r²SCAN+rVV10 predicts that a-SiCaZrON (25.1 at.% Si, 9.2 at.% Ca, 2.6 at.% Zr, 59.9 at.% O and 3.2 at.% N) (remark: a learned potential made the glass; this method failed its lab check; its conductivities tend to be low) has a thermal conductivity at 300 K from Allen-Feldman theory of 0.795 W/m-K and a thermal diffusivity at 300 K of 0.416 mm²/s.

r²SCAN+rVV10 gives amorphous Al76Si12Zr12 oxide (remark: a learned potential made the glass; this method failed its lab check; its conductivities tend to be low) a thermal conductivity at 300 K from Allen-Feldman theory of 1.26 W/m-K and a thermal diffusivity at 300 K of 0.527 mm²/s.

r²SCAN+rVV10 predicts that amorphous zirconium hafnium titanium lanthanum oxide (Zr0.37Hf0.27Ti0.19La0.17O1.915) (remark: a learned potential made the glass; this method failed its lab check; its conductivities tend to be low) has a thermal conductivity at 300 K from Allen-Feldman theory of 0.872 W/m-K and a thermal diffusivity at 300 K of 0.353 mm²/s.

r²SCAN+rVV10 predicts that a-Si-Ti-Te-O (cation ratio Si:Ti:Te = 35:7:58) (remark: a learned potential made the glass; this method failed its lab check; its conductivities tend to be low) has a thermal conductivity at 300 K from Allen-Feldman theory of 0.558 W/m-K and a thermal diffusivity at 300 K of 0.284 mm²/s.

r²SCAN+rVV10 predicts that amorphous indium tin germanium oxide (In0.56Sn0.37Ge0.07O1.72) (remark: a learned potential made the glass; this method failed its lab check; its conductivities tend to be low) has a thermal conductivity at 300 K from Allen-Feldman theory of 0.786 W/m-K and a thermal diffusivity at 300 K of 0.318 mm²/s.

r²SCAN+rVV10 predicts that a-Ge-As-Te (33 at.% As and 32 at.% Te, balance Ge) (remark: a learned potential made the glass; this method failed its lab check; its conductivities tend to be low) has a thermal conductivity at 300 K from Allen-Feldman theory of 0.167 W/m-K and a thermal diffusivity at 300 K of 0.120 mm²/s.

r²SCAN+rVV10 gives a-HfLaON (27.9 at.% Hf, 7.4 at.% La, 60.1 at.% O and 4.5 at.% N) (remark: a learned potential made the glass; this method failed its lab check; its conductivities tend to be low) a thermal conductivity at 300 K from Allen-Feldman theory of 0.760 W/m-K and a thermal diffusivity at 300 K of 0.322 mm²/s.

r²SCAN+rVV10 gives amorphous La74Ti26 oxide (remark: a learned potential made the glass; this method failed its lab check; its conductivities tend to be low) a thermal conductivity at 300 K from Allen-Feldman theory of 0.757 W/m-K and a thermal diffusivity at 300 K of 0.344 mm²/s.

r²SCAN+rVV10 gives a-Ge-Te-Se (36 at.% Te and 24 at.% Se, balance Ge) (remark: a learned potential made the glass; this method failed its lab check; its conductivities tend to be low) a thermal conductivity at 300 K from Allen-Feldman theory of 0.153 W/m-K and a thermal diffusivity at 300 K of 0.118 mm²/s.

r²SCAN+rVV10 gives amorphous Ge47S30Te23 (remark: a learned potential made the glass; this method failed its lab check; its conductivities tend to be low) a thermal conductivity at 300 K from Allen-Feldman theory of 0.189 W/m-K and a thermal diffusivity at 300 K of 0.132 mm²/s.

r²SCAN+rVV10 gives a-Te-As-Se-In (10 at.% As, 8 at.% Se and 6 at.% In, balance Te) (remark: a learned potential made the glass; this method failed its lab check; its conductivities tend to be low) a thermal conductivity at 300 K from Allen-Feldman theory of 0.140 W/m-K and a thermal diffusivity at 300 K of 0.120 mm²/s.

r²SCAN+rVV10 gives amorphous tin germanium tungsten oxide (Sn0.5Ge0.3W0.2O2.2) (remark: a learned potential made the glass; this method failed its lab check; its conductivities tend to be low) a thermal conductivity at 300 K from Allen-Feldman theory of 0.546 W/m-K and a thermal diffusivity at 300 K of 0.263 mm²/s.

r²SCAN+rVV10 gives a-SiMgON (31.1 at.% Si, 12.7 at.% Mg, 19.1 at.% O and 37.1 at.% N) (remark: a learned potential made the glass; this method failed its lab check; its conductivities tend to be low) a thermal conductivity at 300 K from Allen-Feldman theory of 1.28 W/m-K and a thermal diffusivity at 300 K of 0.580 mm²/s.

r²SCAN+rVV10 predicts that amorphous In61Ga26Sn13 oxide (remark: a learned potential made the glass; this method failed its lab check; its conductivities tend to be low) has a thermal conductivity at 300 K from Allen-Feldman theory of 0.780 W/m-K and a thermal diffusivity at 300 K of 0.311 mm²/s.

r²SCAN+rVV10 gives a-Se-Ge-Sb-S (31 at.% Ge, 30 at.% Sb and 5 at.% S, balance Se) (remark: a learned potential made the glass; this method failed its lab check; its conductivities tend to be low) a thermal conductivity at 300 K from Allen-Feldman theory of 0.161 W/m-K and a thermal diffusivity at 300 K of 0.115 mm²/s.

r²SCAN+rVV10 predicts that amorphous aluminum hafnium zirconium oxide (Al0.54Hf0.32Zr0.14O1.73) (remark: a learned potential made the glass; this method failed its lab check; its conductivities tend to be low) has a thermal conductivity at 300 K from Allen-Feldman theory of 0.964 W/m-K and a thermal diffusivity at 300 K of 0.386 mm²/s.

r²SCAN+rVV10 predicts that amorphous Ti-doped HfO2 (6 cation % Ti) (remark: a learned potential made the glass; this method failed its lab check; its conductivities tend to be low) has a thermal conductivity at 300 K from Allen-Feldman theory of 0.842 W/m-K and a thermal diffusivity at 300 K of 0.332 mm²/s.

r²SCAN+rVV10 gives amorphous La-doped Al2O3 (22 cation % La) (remark: a learned potential made the glass; this method failed its lab check; its conductivities tend to be low) a thermal conductivity at 300 K from Allen-Feldman theory of 1.02 W/m-K and a thermal diffusivity at 300 K of 0.448 mm²/s.

r²SCAN+rVV10 gives a-Se-As-Ge-Ga (18 at.% As, 14 at.% Ge and 6 at.% Ga, balance Se) (remark: a learned potential made the glass; this method failed its lab check; its conductivities tend to be low) a thermal conductivity at 300 K from Allen-Feldman theory of 0.158 W/m-K and a thermal diffusivity at 300 K of 0.118 mm²/s.

r²SCAN+rVV10 predicts that a-Te-As-Ge (36 at.% As and 24 at.% Ge, balance Te) (remark: a learned potential made the glass; this method failed its lab check; its conductivities tend to be low) has a thermal conductivity at 300 K from Allen-Feldman theory of 0.141 W/m-K and a thermal diffusivity at 300 K of 0.109 mm²/s.

r²SCAN+rVV10 gives amorphous silicon boron potassium oxide (Si0.5B0.3K0.2O1.55) (remark: a learned potential made the glass; this method failed its lab check; its conductivities tend to be low) a thermal conductivity at 300 K from Allen-Feldman theory of 0.631 W/m-K and a thermal diffusivity at 300 K of 0.374 mm²/s.

r²SCAN+rVV10 predicts that a-C-B (47 at.% B, balance C, mass density 2.710 g cm⁻³) (remark: a learned potential made the glass; this method failed its lab check; its conductivities tend to be low) has a thermal conductivity at 300 K from Allen-Feldman theory of 1.95 W/m-K and a thermal diffusivity at 300 K of 0.789 mm²/s.

r²SCAN+rVV10 gives amorphous Pb36Zr34Al30 oxide (remark: a learned potential made the glass; this method failed its lab check; its conductivities tend to be low) a thermal conductivity at 300 K from Allen-Feldman theory of 0.643 W/m-K and a thermal diffusivity at 300 K of 0.303 mm²/s.

r²SCAN+rVV10 gives a-In-Mg-O (cation ratio In:Mg = 92:8) (remark: a learned potential made the glass; this method failed its lab check; its conductivities tend to be low) a thermal conductivity at 300 K from Allen-Feldman theory of 0.806 W/m-K and a thermal diffusivity at 300 K of 0.322 mm²/s.